DFT results

* unsupported (100) nanosheet of 8 cation layers taken from cubic rock-salt GaN (Fm-3m), 2×2 cell, with 3 H2O taken up on each face per 36 Å² cell: r²SCAN+rVV10 (remark: not checked against measurements; it may have no barrier to the lower form; only metastable) σ_surf along the 5.96 Å cell vector (tension-positive convention) 1.15 N/m, diagonal component of the surface stress tensor perpendicular to the 5.96 Å lattice vector (tension taken as positive) 0.59 N/m, absolute in-plane shear surface stress parallel to the 5.96 Å cell edge 0.02 N/m